Simulation summary

crystal & symmetry & case & theory & remark & result \\
\hline
Cu(100) (clean surface) & - & ordered monolayer of the thiol C18H38S (R-SH → RS* + ½ H2, R = octadecyl), 5.26 molecules per nm², 2 per cell & r2SCAN+rVV10 on rev-vdW-DF2 geometries & this kind of calculation missed its lab check; without the metal adatoms that real thiolates bind; such changes were mostly too negative & WF shift vs. uncoated substrate -1.87 eV \\
scandium-doped HfO2 in the polar Pca2_1 phase, Sc on 6.25% of cation sites with compensating V_O on 1.56% of O sites & - & (111) film at -1% biaxial strain, one quasi-random Hf30Sc2O63 cell & r2SCAN+rVV10 & - & mass per unit volume 10.220 g cm⁻³; effective polar vibrational mode frequency 319 cm⁻¹ \\
anatase TiO2(001) with a terminal hydroxyl coverage of 4.7 OH/nm² & - & reaction O-H* + SiMe3(NMe2) → O-SiMe3* + HNMe2 (first ligand exchange), 1.28 nm² cell & RPBE//r2SCAN+rVV10 & not checked against measurements & E(separated products) − E(separated reactants) -0.67 eV; E_rxn with the gaseous product still adsorbed, relative to the separated reactants -0.57 eV; desorption energy of the gas-phase product -0.10 eV \\
pristine C54 TiSi2(001) & - & surface Si atom (bonded to 4 Ti and Si, and to Hf of the adsorbate; level with the adsorbate-free surface's top heavy atom; one of 2 alike) beside intact adsorbed Hf(NMe2)4, coverage 0.64 per nm² & PBEsol ΔSCF on r2SCAN+rVV10 geometries & its lab check passed, but had no case like this; the thin slab distorts; the surface is metastable, as it has a lower form & Si 2p3/2 core-level binding energy (CLBE, Fermi-level reference, aligned to one measured peak) 99.20 eV; Si 2p3/2 relative binding energy (substrate line set to zero) 0.04 eV \\
Zn adlayer on the W(110) surface & - & 1.14 nm² cell & rev-vdW-DF2 & - & work function Φ at 0.9 nm⁻² 4.78 eV; q_Bader per adsorbate (average, 0.9 nm⁻²) -0.02 e; work function Φ at 14.1 nm⁻² 4.59 eV; q_Bader per adsorbate (average, 14.1 nm⁻²) -0.05 e; work function Φ at 17.6 nm⁻² 4.65 eV; q_Bader per adsorbate (average, 17.6 nm⁻²) -0.04 e \\
amorphous In-Zn oxide (In:Zn = 1:1) & - & Zn atom (bonded to 4 O; to 5 O without the defect; 2.28 Å from the defect) at interstitial H (charge +1; as a hydroxyl; nearest metals Zn at 2.3 Å, Zn at 2.5 Å, In at 2.6 Å, Zn at 2.9 Å and In at 2.9 Å) & LAK on r2SCAN geometries & such values missed their lab check; a learned potential made the glass & C_Q(⁶⁷Zn) -15.7 MHz \\
Os & P63/mmc & Sn on Os's site at the I2 stacking fault on (0001) & PBEsol on r2SCAN geometries & not checked against measurements; the reference site may not be converged & E_seg at the site nearest the fault plane, negative for binding -0.940 eV \\
SiH2(NEt2)2 adsorbed on amorphous SiO2 with 4.1 Si-CH3 per nm² & - & coverage 0.69 per nm², intact & ωB97M-V//r2SCAN+rVV10 & not checked against measurements; one small patch, and a learned potential made the glass & Ead (negative values indicate attraction to the surface) -0.84 eV \\
amorphous Si3N4 film surface with NH2 and NH site densities of 4.3 and 4.3 nm⁻², respectively & - & tricarbonyl(trimethylenemethane)ruthenium adsorbed on a full inhibitor layer of acetic acid (bound by AcOH + NH2* → C2H3O2* + NH3; 4.3 per nm²), less one molecule per cell,, 1.16 nm² cell, gas at 10 Pa & transition-state theory on r2SCAN+rVV10 & not checked against measurements; one patch of a glass that a learned potential made; the slab has a lower form; with estimated vibrations & log10 θ_mol,eq (fractional, non-reactive) at 250 °C -7.8 \\
HfZrO4 & Pc & Cu on Hf's site, net spin 3 μB at charge 0 and 2 μB at charge -1 & DD-r2SCAN + one-dimensional multiphonon theory with HSE06 coupling & the same atoms are lower as another defect; the spin is unsure; the host also self-traps holes; from an extrapolated curve; near or past the s-wave limit, so it only shows fast capture; such values missed their lab check badly, and real capture can be far faster & direct multiphonon hole capture cross-section at 300 K, charge state -1 9.2e-14 cm² \\
a free-standing (112) film of 8 cation layers cut from tetragonal (P42/nmc) HfO2 & - & indexed on a 3.6 × 3.6 × 5.2 Å cell, with 1 × (O added as a peroxide) on each face per 36 Å² cell & LDA on r2SCAN+rVV10 geometries & not checked against measurements & surface formation energy (mean of both faces, relative to the crystal and free O2 at 0 K) 1.53 J/m^2; formation energy relative to monoclinic P21/c bulk and gas-phase O2 at 0 K 549.0 meV per cation; ΔE_bulk of the parent phase relative to the m-phase (P21/c) 114.6 meV per cation; adsorption energy per O atom as peroxide, relative to the bare film and O2 (negative if favorable) -0.866 eV; magnitude of the vacuum-level step across the film 0.98 eV \\
GaN (wurtzite), Mg content 8.33% and Zr content 8.33% of cation sites & - & (0001) film at +2% biaxial strain, one quasi-random Ga40Mg4Zr4N48 cell & r2SCAN+rVV10 & not checked against measurements & lattice parameter a 3.297 Å; unit-cell edge c 5.123 Å \\
dissociation of Al(CH3CH(CH3)O)I2* into AlI2* and CH3CH(CH3)O* on Al-terminated Al3Ti(110) & - & - & RPBE//rev-vdW-DF2 & this method puts whole depositions too far uphill & reaction energy with each species adsorbed separately 0.22 eV \\
I2 adsorbed on Si-terminated tetragonal MoSi2(112) & - & - & r2SCAN+rVV10//rev-vdW-DF2 & the same calculation in rev-vdW-DF2 missed its lab check on binding energies & adsorption free energy in the harmonic approximation at 200 °C and 10 Pa -0.23 eV; adsorption free energy in the harmonic approximation at 300 °C and 10 Pa 0.00 eV; adsorption free energy in the harmonic approximation at 400 °C and 10 Pa 0.23 eV \\
gaseous Sn(NiPr2)4 & - & - & PBE0-D3(BJ) & - & minimum Sn-N distance from the central atom to a ligand 2.038 Å; maximum centre–ligand Sn–N bond distance 2.050 Å; IAO net atomic charge on the central tin atom 1.41 e; central-atom Sn charge from Bader charge analysis 2.17 e \\
N on Sb's site in free-standing monolayer antimonene (buckled honeycomb) & - & - & HSE & depends on the cell's size; such values missed their lab check & transition level ε(0/-) measured from the VBM 1.84 eV; transition level ε(0/-) measured down from the CBM -0.03 eV; (0/-1) charge transition level relative to the vacuum level -3.41 eV \\
gas-phase dissociative ionization e⁻ + c-C5F10 → C5F9 (SMILES F[C]1C(F)(F)C(F)(F)C(F)(F)C1(F)F) + F⁺ + 2 e⁻ & - & parent molecule: decafluorocyclopentane & ωB97M-V//ωB97X-D3(BJ) & - & thermodynamic threshold (T = 0 K) 22.20 eV \\
gas-phase reaction Pt(CH3)2(cod) → Pt(cyclo[CH2CH2CHCHCH2CHCHCH])(CH3) + CH4 & - & cod: 1,5-cyclooctadiene & ωB97M-V//PBE0-D3(BJ) & not checked against measurements & heat of reaction, ΔH, at 298 K 106.9 kJ/mol \\
gas-phase reaction MoO2(Me-amd)2 + H2 → MoO2H(Me-amd) + HMe-amd & - & Me-amd: N,N'-dimethylacetamidinato & PBE0-D3(BJ) & not checked against measurements & ΔrH(298 K) 60.5 kJ/mol; molar reaction entropy Δ_rS_m at 298 K and 1 bar 76 J/(mol K) \\
rhombohedral YOF & - & Ru interstitial & r²SCAN & the spin is unsure; a lower state may be missing & unpaired electron count at charge +5 3; unpaired electron count at charge +4 2; unpaired electron count at charge +3 1; unpaired electron count at charge +2 0.0; unpaired electron count at charge +1 1; unpaired electron count at charge 0 2 \\
single gas-phase pair of neutral P and Os atoms & - & lowest electronic state found, classical scattering by the repulsive part of the potential, by centre-of-mass energy & scalar-relativistic CCSD(T) & not checked against measurements & elastic momentum-transfer cross section Qm at 100 eV 3.93 Å²; elastic momentum-transfer cross section Qm at 300 eV 2.49 Å² \\
amorphous indium gallium zinc oxide with an atomic ratio of In:Ga:Zn = 1:2:1 & - & Ga atom (neighbours O at 1.81, 1.84 and 1.85 Å; H at 1.74 Å; nearest metal In at 3.04 Å; 1.74 Å from the defect) at an O vacancy holding one H (charge +1; as H on metal; the missing O was bonded to 1 In and 2 Ga; nearest metals Ga at 1.9 Å, In at 2.0 Å, Ga at 2.9 Å, In at 3.1 Å and Zn at 3.3 Å) & LAK ΔSCF on r2SCAN geometries & not checked against measurements; a learned potential made the glass; includes a lasting rearrangement of the glass; without the cell's charged background, about 0.2 eV higher per unit of positive charge & Ga 2p binding energy relative to the average for gallium in the defect-free film 0.16 eV \\
gas-phase dissociation BMe2(OtBu)⁺ → BMe(OtBu)⁺ + CH3 & - & - & ωB97M-V//ωB97X-D3(BJ) & not checked against measurements & fragmentation energy at 0 K 0.29 eV \\
single gas-phase pair of neutral As and Rh atoms & - & lowest electronic state found & scalar-relativistic r2SCAN & - & HOMO level at 0.3 Å separation -4.84 eV; HOMO level at 0.35 Å separation -5.38 eV; HOMO level at 0.4 Å separation -6.09 eV; HOMO level at 0.45 Å separation -5.93 eV; HOMO level at 0.5 Å separation -5.05 eV; HOMO level at 0.6 Å separation -4.69 eV \\
amorphous indium gallium zinc oxide with an atomic ratio of In:Ga:Zn = 2:1:2 & - & O atom (of a hydroxyl; neighbours In at 2.21 Å (which has 6 O), In at 2.32 Å (6 O), In at 2.34 Å (5 O); H at 0.993 Å; 0.99 Å from the defect) at interstitial H (charge +1; as a hydroxyl; nearest metals In at 2.5 Å, Ga at 2.7 Å, In at 2.7 Å, In at 2.9 Å and Ga at 2.9 Å), 1 eV broadening, energy scale calibrated to ZnO's measured peak & LAK with a full core hole on r2SCAN geometries & such values missed their lab check; a learned potential made the glass & photon energy at which the O K-edge absorption cross section first reaches 0.25 Mb 533.35 eV; centroid energy of the O K-edge absorption spectrum between 528 and 548 eV 539.09 eV; energy of the 1st of 2 peaks in the oxygen K-edge X-ray absorption spectrum 534.9 eV; position of the 2nd of 2 oxygen K-edge absorption peaks 538.6 eV \\
Si & - & Fe interstitial complexed with Ga on a lattice site, charge 0, spin 3/2, about C3v symmetry & PBEsol on HSE06 geometries & - & net spin magnetization summed over all Fe sites 2.22 electrons; net spin magnetization summed over all Ga sites 0.08 electrons; net spin magnetization summed over all Si sites 0.70 electrons \\
gas-phase reaction B(tBu)3 → BH(tBu)2 + Me2C=CH2 & - & - & transition-state theory on r2SCAN-D4//PBE0-D3(BJ) & not checked against measurements & lg(k∞/s⁻¹) at T = 200 °C 0.4; lg(k∞/s⁻¹) at T = 300 °C 2.6; lg(k∞/s⁻¹) at T = 400 °C 4.2 \\
InCl2Br⁻(g) → InCl2(g) + Br⁻(g) & - & - & ωB97M-V//ωB97X-D3(BJ) & not checked against measurements & fragmentation energy at 0 K 2.32 eV \\
single gas-phase pair of neutral Xe and La atoms & - & lowest electronic state found, head-on collision, by centre-of-mass energy & scalar-relativistic Hartree-Fock & not checked against measurements & minimum approach distance at an energy of 1 eV 2.943 Å; minimum approach distance at an energy of 3 eV 2.566 Å; minimum approach distance at an energy of 10 eV 2.155 Å; minimum approach distance at an energy of 30 eV 1.786 Å; minimum approach distance at an energy of 100 eV 1.393 Å; minimum approach distance at an energy of 300 eV 1.051 Å \\
the reaction star-C4* → CCC* + C* on Al-terminated RuAl(100) & - & star-C4: three bare carbon atoms around a fourth & r2SCAN+rVV10//rev-vdW-DF2 & not checked against measurements & reaction energy with each species adsorbed separately -1.04 eV \\
adsorbate-free Ru (0001) facet & - & C atom (in C2H6Pt; bonded to 3 H and Pt; one of 2 alike) of reacted Pt(MeCp)Me3 (split into C2H6Pt (on Ru), C6H7 (on Ru) and CH3 (on Ru)), coverage 0.99 per nm² & r2SCAN ΔSCF on r2SCAN+rVV10 geometries & not checked against measurements; other products may be lower & shift in carbon 1s binding energy from that of carbon bonded to 3 H and Pt in gaseous trimethyl(methylcyclopentadienyl)platinum(IV), after addition of the adsorbate-free surface's work function -0.88 eV; initial-state part of the C 1s shift (relative to C bonded to 3 H and Pt in gaseous Pt(MeCp)Me3, after adding the adsorbate-free surface's work function) 1.24 eV; final-state (screening) part of the C 1s shift (relative to C bonded to 3 H and Pt in gaseous Pt(MeCp)Me3, after adding the adsorbate-free surface's work function) -2.12 eV \\
pristine GaAs(001) c(4×4)β & - & reaction GaCH3(g) → GaCH3* (adsorption of a growth species), 1.28 nm² cell & RPBE//r2SCAN+rVV10 & not checked against measurements; includes a rearrangement of the surface & Ead (< 0 for a bound adsorbate) -1.11 eV \\